First-principles data

URuSn5 in P4/mmm; PBEsol; E_f: -0.13 eV per atom
9R-barium germanate; PBEsol; static dielectric constant ε_0: 22.0
HgNa in #63; r2SCAN; mean density of states in a window of roughly ±0.2 eV centred on E_F: 0.354 states/eV per atom
Al2Pd5 in #15; PBEsol; mean density of states in a window of roughly ±0.4 eV centred on E_F: 0.409 states/eV per atom
PbNb3C in #63; PBEsol; average volume per atom: 16.6 Å³ per atom
TiMg2SiN4 in #31; r2SCAN; E_f: -1.42 eV per atom
Pt3Hf2Si4 in #164; AM05; mean density of states in a window of roughly ±0.2 eV centred on E_F: 0.377 states/eV per atom
CuAuK4AsP in #8, at 3 GPa; HSE06; average volume per atom: 25.5 Å³ per atom
Ga3BP2Sb2 in #8, +4.5% shear strain between [100] and [010]; WC; mean density of states in a window of roughly ±0.2 eV centred on E_F: 0.055 states/eV per atom
MoReS4 in P-6m2; LAK; mean density of states in a window of roughly ±0.2 eV centred on E_F: 0.338 states/eV per atom; degree of spin polarisation around E_F: 96.92 %; maximum local spin moment: 1.017 Bohr magnetons
ordered SbP0.5As1.5Ga in #216; PET-OMAD-S (machine-learned potential); minimum optical phonon frequency ω_min at the Γ point (imaginary modes negative): -56.93 cm-1
ordered Zn0.2Cd0.2Hg0.6S0.4Te0.6 in #6, +0.5% biaxial strain in the (001) plane; r2SCAN; strain-induced change in total energy: 0.319 meV atom⁻¹; mean in-plane stress σ_∥ (positive = tensile): 0.397 GPa
GaCuBe2Te4 in #121; SevenNet-l3i5 (machine-learned potential); bulk modulus: 46 GPa
C2F6Hg2O6S2 in #2, at 1.5 GPa; HSE06+BSE; binding energy E_b of the lowest-energy direct exciton: 1.391 eV; optical gap (lowest bright exciton): 3.516 eV; n(589 nm) with excitonic effects: 1.801
AlPu3 in #99, +1.2% biaxial strain in the (001) plane; r2SCAN; magnetic moment per atom: 0.00 Bohr magnetons per atom
Co3FeB4 in #25; r2SCAN (remark: doubtful: it includes the strain energy of another functional's geometry); E_f: -0.25 eV per atom
AuPt2 in #227; PBEsol; E_f: 0.24 eV per atom
Hf3TiS5Se3 in P3m1; r2SCAN+D3(BJ); E_f: -1.70 eV per atom
Ga2B6N5P3 in P3m1; TASK; conduction-band effective mass: 0.35 mₑ
ordered AlP0.2Sb0.8 in #82, at 4.5 GPa; r2SCAN; computed energy gap: 1.39 eV
Cu2SnBaP2 in #164; HSE03; computed energy gap: 0.00 eV
GaB3N2P2, 2D sheet, +1% uniaxial strain in its plane, at right angles to a shortest lattice vector; r2SCAN (remark: doubtful); ionisation energy: 5.29 eV
B2NSb in #156; r2SCAN; mean density of states in a window of roughly ±0.4 eV centred on E_F: 0.208 states/eV per atom
Mn2Al in I4/mmm; PBEsol; computed energy gap: 0.00 eV